DFT results

1. monoclinic Ca4TaSbN6 [No. 5]: PBEsol longitudinal wave velocity of the polycrystalline aggregate 5.984 km/s, polycrystalline transverse sound velocity 3.056 km/s, θ_D^el 409.1 K
2. cubic Y3SnC [No. 221]: PET-OMAD-S (machine-learned potential) longitudinal wave velocity of the polycrystalline aggregate 5.438 km/s, polycrystalline transverse sound velocity 3.359 km/s, θ_D^el 390.4 K
3. La3CoSn [Pm-3m]: SevenNet-l3i5 (machine-learned potential) longitudinal wave velocity of the polycrystalline aggregate 3.151 km/s, polycrystalline transverse sound velocity 1.361 km/s, θ_D^el 145.7 K
4. orthorhombic MgLu3O [No. 47]: PBEsol longitudinal wave velocity of the polycrystalline aggregate 3.652 km/s, polycrystalline transverse sound velocity 2.086 km/s, θ_D^el 251.6 K